Calculated properties

compound; space group; system; method; remark; workfunction [eV]
V2PtSi2; P4/mbm; (100) surface, 6.2 Å film; r2SCAN; -; 4.07
N2NbY; P63/mmc; (11-20) slab, 4.7 Å slab; LDA; -; 2.65
Al4CoGd2Ge2; I4/mmm; (1 0 1) slab, 8.0 Å slab; PBEsol; -; 3.87
ordered WSe0.5Te1.5; -; antimony atom occupying a tellurium lattice site (site 1 of 3) in a sheet, 1 of 18 replaced; HSE06; doubtful; 4.74
Hf6Sn2Zn; P-62m; (10-10) slab, 6.6 Å slab; r2SCAN+SOC; -; 4.00
MgTaRh2; P4/mmm; (110) surface, 10.7 Å film; HSE06; -; 4.50
AgCuNiSn; Ama2; (0 1 0) slab, 4.5 Å slab; vdW-DF-cx; -; 4.56
Sc2Ni3Zn; P63/mmc; (10-10) surface, 8.6 Å film; r2SCAN; -; 3.48
TaRhP; Pnma; (001) surface, 14.3 Å film; r2SCAN+D3(BJ)-ATM; -; 4.38
TaWCr2; Fm-3m; (110) surface, 8.6 Å film; PBEsol; -; 4.79
BIr4Mg2Sc2; I4/mmm; (1 0 1) slab, 4.7 Å slab; r2SCAN; -; 4.30
nickel monogermanide; P6/mmm; (10-10) slab, 5.7 Å slab; r2SCAN; -; 4.74